AsP3 (R3m, rhombohedral), Si(As), substituted fraction x = 1/16
functional: SevenNet-l3i5 (machine-learned potential)
remark: doubtful: it includes the strain energy of another functional's geometry
substitution energy: 0.24 eV